Calculated properties

- LaSi2TaO8 in I-4m2, neutral O vacancy (site 1 of 2), 36-atom cell: GGA-PBEsol greatest distance moved by any host atom 0.177 Å